With DFT-r2SCAN, we obtain for CaBPO5 in P3221 a harmonic average of the effective mass of holes over crystal directions of 1.365 m₀ and a median of the energy distribution of optical transitions of 13.77 eV.
Calculations on In2VCl5Br in I4mm with DFT-HSE06 yield a largest atomic spin magnetic moment of 1.740 Bohr magnetons.